1. NbGe₆ in P1̄: r²SCAN density 6.26 g/cm³, formation energy with respect to competing phases 112 meV per atom, cohesive energy per atom 4.27 eV/atom, DOS at the Fermi level 0.22 per eV per atom
2. FeTiO₃F in Cc: r²SCAN+U density 4.36 g/cm³, formation energy with respect to competing phases 18 meV per atom; vs expt.: FeTiO3F (rutile, P42/mnm): density = 4.39 g/cm³ (X-ray density, X-ray cell)
3. Ag2CdGePo4 in I-4: r²SCAN+rVV10 density 7.38 g/cm³, formation energy with respect to competing phases 102 meV per atom, cohesive energy per atom 2.67 eV/atom, DOS at the Fermi level 0.02 per eV per atom
4. Ti₁₅CrCu₈O₄ in R3̄m: r²SCAN density 6.08 g/cm³, formation energy with respect to competing phases 20 meV per atom, cohesive energy per atom 5.09 eV/atom, DOS at the Fermi level 0.54 per eV per atom